Calculated properties

compound  symmetry  case  theory  result
MnBa2N3  P-1, triclinic  -  BEEF-vdW  net magnetization 0.0 Bohr magnetons per atom
Sn4S2Se5Te  P3m1, trigonal  -  r2SCAN+D3(BJ)  formation energy -0.4 eV per atom
Au2TlSb  P4/mmm, tetragonal  -  PBEsol  average DOS within approximately ±0.2 eV of the Fermi level 0.421 states/eV per atom; Fermi velocity averaged over the Fermi surface 10.08 10⁵ m/s
SnTe2  Pa-3, cubic  +3% biaxial strain parallel to (111), zero out-of-plane strain  PET-OMat-S (machine-learned potential)  E_strain 13.03 meV/atom; mean in-plane stress σ_∥ (positive = tensile) 1.768 GPa